[HSE06] diamond cubic Si (space group Fd-3m), Ge on Si's site next to Te on Si's site, net spin 1 μB at charge +1 and 0 μB at charge 0 (remark: depends on the cell's size; such barriers missed their lab check, and real ones can be far lower): Marcus barrier for conduction-band electron capture by the +1 charge state = 0.19 eV
[DD-r2SCAN] cubic indium(III) oxide, Se atom occupying an O lattice site, μ_tot(q = +3) = 1 μB, μ_tot(q = +2) = 0 μB, q = +2 in a metastable atomic configuration (remark: it has rearranged away from the named sites; one charge is never the lowest (negative U); such barriers missed their lab check, and real ones can be far lower): Marcus barrier for conduction-band electron capture by the +3 charge state = 0.10 eV
[HSE06] rhombohedral LaAlO3 (space group R-3c), Ni on Al's site, net spin 0 μB at charge +1 and 1 μB at charge 0 (remark: such barriers missed their lab check, and real ones can be far lower): Marcus barrier for conduction-band electron capture by the +1 charge state = 2.06 eV, Eb,p (classical, CC diagram, q = 0 before capture) = 0.00 eV, ΔEb for h⁺ capture (Marcus), initial charge state 0 = 0.00 eV
[HSE06] ZnTe (space group F-43m), vacancy of Zn, net spin 0 μB at charge 0 and 1 μB at charge -1 (remark: the spin is unsure; one vibration describes it poorly; from an extrapolated curve; such barriers missed their lab check, and real ones can be far lower): Marcus barrier for conduction-band electron capture by the 0 charge state = 0.14 eV, ΔEb for h⁺ capture (Marcus), initial charge state -1 = 0.16 eV
[DD-r2SCAN] m-hafnia, complex formed by a Mg atom occupying a Hf lattice site and H at an interstitial site, M_tot = 0 μ_B at q = +1, M_tot = 1 μ_B at q = 0 (remark: one charge is never the lowest (negative U); one vibration describes it poorly; the host also self-traps holes; from an extrapolated curve; such barriers missed their lab check, and real ones can be far lower): ΔEb for h⁺ capture (Marcus), initial charge state 0 = 0.32 eV
[HISS] hexagonal lanthana (space group P3̄m1), Cr atom occupying a La lattice site, M_tot = 2 μ_B at q = +1, M_tot = 3 μ_B at q = 0 (remark: such barriers missed their lab check, and real ones can be far lower): Marcus barrier for conduction-band electron capture by the +1 charge state = 0.17 eV
[HSE06] wurtzite GaN (space group P63mc), P on N's site next to interstitial F, net spin 0 μB at charge +1 and 1 μB at charge 0 (remark: one charge is never the lowest (negative U); one vibration describes it poorly; from an extrapolated curve; such barriers missed their lab check, and real ones can be far lower): Marcus barrier for conduction-band electron capture by the +1 charge state = 0.03 eV, ΔEb for h⁺ capture (Marcus), initial charge state 0 = 0.00 eV
[HSE06] β-Si3N4 (space group P63/m), Mg on Si's site next to Si on N's site, on the N site with 3 Si neighbours at a mean 1.74 Å, net spin 0 μB at charge -1 and 1 μB at charge -2, in a metastable form at charge -1 (remark: such barriers missed their lab check, and real ones can be far lower): Marcus barrier for conduction-band electron capture by the -1 charge state = 0.06 eV, ΔEb for h⁺ capture (Marcus), initial charge state -2 = 1.27 eV
[HISS] ordered Hf₀.₅Zr₀.₅O₂ (space group Pc), complex formed by an Al atom occupying a Zr lattice site and H at an interstitial site, μ_tot(q = -1) = 1 μB, μ_tot(q = -2) = 0 μB, q = -2 in a metastable atomic configuration (remark: one charge is never the lowest (negative U); from an extrapolated curve; such barriers missed their lab check, and real ones can be far lower): Marcus barrier for conduction-band electron capture by the -1 charge state = 0.20 eV
[r2SCAN] 4H-SiC (space group P63mc), P on Si's site next to a vacancy of C, on the hexagonal site of Si and the quasi-cubic site of C, net spin 0 μB at charge +3 and 1 μB at charge +2, in a metastable form at charge +2 (remark: the pair isn't bound at some charges; such barriers missed their lab check, and real ones can be far lower): Marcus barrier for conduction-band electron capture by the +3 charge state = 2.13 eV, Eb,p (classical, CC diagram, q = +2 before capture) = 0.03 eV, ΔEb for h⁺ capture (Marcus), initial charge state +2 = 0.03 eV
[r2SCAN] zinc-blende GaAs (space group F-43m), Sb on Ga's site, net spin 0 μB at charge +2 and 1 μB at charge +1 (remark: such barriers missed their lab check, and real ones can be far lower): Marcus barrier for conduction-band electron capture by the +2 charge state = 0.14 eV, Eb,p (classical, CC diagram, q = +1 before capture) = 0.17 eV, ΔEb for h⁺ capture (Marcus), initial charge state +1 = 0.16 eV
[DD-r2SCAN] tetragonal SrTiO3 (space group I4/mcm), Ir on Ti's site, net spin 3 μB at charge +2 and 2 μB at charge +1 (remark: the carrier changes its orbital on the way; depends on the cell's size; may include a distortion of the host itself; such barriers missed their lab check, and real ones can be far lower): Marcus barrier for conduction-band electron capture by the +2 charge state = 0.54 eV, Eb,p (classical, CC diagram, q = +1 before capture) = 0.12 eV, ΔEb for h⁺ capture (Marcus), initial charge state +1 = 0.11 eV
[HISS] wurtzite aluminum nitride, Os atom occupying an Al lattice site, M_tot = 1 μ_B at q = +2, M_tot = 0 μ_B at q = +1 (remark: such barriers missed their lab check, and real ones can be far lower): ΔEb for h⁺ capture (Marcus), initial charge state +1 = 0.31 eV
[DD-r2SCAN] cubic diamond (carbon), complex formed by a C self-interstitial and H at an interstitial site, M_tot = 0 μ_B at q = +1, M_tot = 1 μ_B at q = 0 (remark: such barriers missed their lab check, and real ones can be far lower): ΔEb for h⁺ capture (Marcus), initial charge state 0 = 2.14 eV
[HSE06] anatase titanium dioxide, Zn atom occupying a Ti lattice site, M_tot = 1 μ_B at q = +1, M_tot = 0 μ_B at q = 0 (remark: the same atoms are lower as another defect; from an extrapolated curve; such barriers missed their lab check, and real ones can be far lower): Marcus barrier for conduction-band electron capture by the +1 charge state = 0.33 eV
[DD-r2SCAN] rutile tin dioxide (space group P4₂/mnm), vanadium atom occupying a Sn lattice site, M_tot = 1 μ_B at q = +2, M_tot = 0 μ_B at q = +1 (remark: from an extrapolated curve; such barriers missed their lab check, and real ones can be far lower): Marcus barrier for conduction-band electron capture by the +2 charge state = 0.56 eV, Eb,p (classical, CC diagram, q = +1 before capture) = 0.06 eV, ΔEb for h⁺ capture (Marcus), initial charge state +1 = 0.05 eV
[DD-r2SCAN] zinc blende gallium phosphide, Sn atom occupying a P lattice site, M_tot = 1 μ_B at q = 0, M_tot = 0 μ_B at q = -1 (remark: such barriers missed their lab check, and real ones can be far lower): ΔEb for h⁺ capture (Marcus), initial charge state -1 = 0.16 eV